Computed values

Calculations on an ordered alloy with tin at a site fraction x = 1/16 on the carbon sublattice of C (Fd-3m, #227) (neutral C15Sn cell of symmetry F-43m, in tension along [111], other stresses relaxed) with RPBE (remark: not checked against measurements; the pure host may fail in another way; earlier instabilities weren't tested) yield a change in ideal tensile strength relative to the pure host of -81.7 %.